Within r2SCAN on HSE06 geometries, a complex of interstitial copper and lanthanum incorporated on the hafnium sublattice in monoclinic HfO2 (charge -1, spin 1/2, about C1 symmetry, nucleus: Hf with 7 O at 2.03 to 2.29 Å, 4.31 Å from the atom with the most spin) (remark: this charge is never the stable one) is found to have a net spin within the atom's Voronoi cell of 0.022 electrons.
A complex of nitrogen incorporated on the oxygen sublattice and carbon incorporated on the oxygen sublattice in m-O2Zr (charge +2, spin 1/2, on the O site with 3 Zr at a mean 2.09 Å and the O site with 3 Zr at a mean 2.09 Å, about C1 symmetry, nucleus: Zr with 6 O at 2.04 to 2.29 Å and 1 C at 2.41 Å, 2.41 Å from the atom with the most spin) was studied in PBEsol on HSE06 geometries, where its net spin within the atom's Voronoi cell equals 0.059 electrons.